Ca$_{2}$MgAl [#225] by r2SCAN => E$_{form}$ -0.17 eV atom⁻¹
W$_{2}$RuB$_{2}$ [#128] by r2SCAN => E$_{form}$ -0.32 eV atom⁻¹
Ca$_{8}$Pd$_{2}$Bi [#12] by r2SCAN => E$_{form}$ -0.47 eV atom⁻¹
SrCaGa$_{2}$Al$_{2}$ [#164] by r2SCAN => E$_{form}$ -0.45 eV atom⁻¹
Cr$_{2}$GeVSe$_{6}$ [#146] by r2SCAN => E$_{form}$ -0.65 eV atom⁻¹
La2ScPt4Ge3 [P-4m2] by r2SCAN => E$_{form}$ -1.09 eV atom⁻¹
PuO(OH) [P21/m] by r2SCAN+U => E$_{form}$ -2.64 eV atom⁻¹
LaNi2 [I41/amd] by r2SCAN => E$_{form}$ -0.25 eV atom⁻¹ [experiment: LaNi2 (phase not stated): formation enthalpy = -59.9 kJ/mol]
Ti$_{3}$PdZn$_{4}$ [#59] by r2SCAN => E$_{form}$ -0.27 eV atom⁻¹
K$_{2}$CuMgCl$_{5}$ [#36] by r2SCAN+rVV10 => E$_{form}$ -1.91 eV atom⁻¹
Y2NiRh [Fm-3m] by r2SCAN => E$_{form}$ -0.59 eV atom⁻¹
Nd$_{2}$Ni$_{5}$B$_{4}$ [#12] by r2SCAN => E$_{form}$ -0.49 eV atom⁻¹
Mn$_{2}$Pd$_{4}$InSb [#166] by r2SCAN => E$_{form}$ -0.51 eV atom⁻¹
Pd2NiSn [P4/mmm] by r2SCAN => E$_{form}$ -0.33 eV atom⁻¹
MgPd$_{2}$Bi [#123] by r2SCAN => E$_{form}$ -0.43 eV atom⁻¹
AgBeF$_{3}$ [#15] by r2SCAN => E$_{form}$ -2.57 eV atom⁻¹
Sr6Cr9O2S22 [R-3] by r2SCAN => E$_{form}$ -1.43 eV atom⁻¹
ScCrO$_{4}$ [#20] by r2SCAN+U => E$_{form}$ -2.62 eV atom⁻¹
La3AlSi2 [Pnma] by r2SCAN => E$_{form}$ -0.69 eV atom⁻¹
C8H20Cl4MoO2 [P21/c] by r2SCAN+rVV10 => E$_{form}$ -0.43 eV atom⁻¹
tetragonal iron rhodium zinc boride Fe2Rh5ZnB2 [No. 127] by r2SCAN => E$_{form}$ -0.36 eV atom⁻¹
HfRuPtZn [#216] by r2SCAN => E$_{form}$ -0.76 eV atom⁻¹
GdCr$_{4}$Al$_{8}$ [#139] by r2SCAN => E$_{form}$ -0.30 eV atom⁻¹
La6SbP2Se3 [C2/m] by r2SCAN+rVV10 => E$_{form}$ -2.03 eV atom⁻¹